Q: What does PBEsol give for the fcc Cu(111)/Cu(111) interface with 12 × 10¹⁴ C atoms/cm² between the two sides (listed from the bottom up, close-packed rows parallel, the two leads twinned) (remark: the same calculation in r2SCAN missed its lab check; an idealized interface; the parted faces rebuild; a lower structure may exist)?
A: The work of separation (at the weakest cut) is 2.60 J/m².

Task: estimate the PBEsol result for the Σ33(225)[1-10] symmetric tilt boundary in a bcc Ta bicrystal (remark: not checked against measurements; may depend on the cell's size).
Answer: work of separation 4.94 J/m²

Q: What does PBEsol give for the Σ21 (4-21)[11-2] symmetric tilt grain boundary in rock-salt ZrN (remark: not checked against measurements)?
A: The work of separation is 2.75 J/m².

Task: estimate the RPBE result for the Σ3 (11-1)/(-1-15)[1-10] asymmetric tilt GB in B1-TiC (remark: not checked against measurements).
Answer: work of separation 3.52 J/m²

Task: estimate the PBEsol result for 6.9 O atoms per nm² between two CsCl-type NiAl(110) crystals (listed from the bottom up, close-packed rows parallel) (remark: the same calculation in r2SCAN missed its lab check; an idealized interface; the parted faces rebuild).
Answer: work of separation (at the weakest cut) 2.86 J/m²

Q: What does PBEsol give for the (31-42) twin in hcp Re (remark: not checked against measurements; may depend on the cell's size)?
A: The work of separation is 5.69 J/m².

Q: What does r2SCAN give for the Σ83(119) STGB with tilt axis [1-10] in fcc Ag (remark: not checked against measurements; a lower structure may exist; the cut leaves faces that lie above the crystal's plain ones; may depend on the cell's size)?
A: The work of separation is 1.82 J/m².

Q: What does r2SCAN give for the Σ83 (735)[11-2] symmetric tilt grain boundary in diamond-cubic Ge (remark: not checked against measurements; may depend on the cell's size)?
A: The work of separation is 1.63 J/m².

Q: What does HSE06 give for the Σ13 (320)[001] symmetric tilt grain boundary in diamond-cubic C (remark: not checked against measurements)?
A: The work of separation is 8.51 J/m².

Task: estimate the r2SCAN result for the Σ3 (111)[1-10] symmetric tilt grain boundary in rock-salt TiN (remark: not checked against measurements).
Answer: work of separation 6.63 J/m²

Task: estimate the r2SCAN result for CSL Σ3 asymmetric tilt grain boundary (22-1)/(001), common axis [1-10], in fcc aluminum (remark: not checked against measurements).
Answer: work of separation 1.67 J/m²

Task: estimate the PBEsol result for the Σ43 (335)[1-10] symmetric tilt grain boundary in CsCl-type RhAl (remark: not checked against measurements).
Answer: work of separation 3.48 J/m²

Task: estimate the r2SCAN result for the Σ9(5 5 11)/(1 1 13)[1-10] asymmetric tilt grain boundary of fcc rhodium (remark: not checked against measurements; may depend on the cell's size).
Answer: work of separation 4.22 J/m²

Task: estimate the RPBE result for the Ir (FCC) Sigma 13 (510) STGB with tilt axis [001] (remark: not checked against measurements).
Answer: work of separation 3.78 J/m²

Q: What does r2SCAN give for the Σ5 (001) twist grain boundary in C11b MoSi2 (remark: not checked against measurements)?
A: The work of separation is 2.57 J/m².

Q: What does r2SCAN give for the Σ41 (443)[1-10] symmetric tilt grain boundary in bcc W (remark: not checked against measurements)?
A: The work of separation is 5.00 J/m².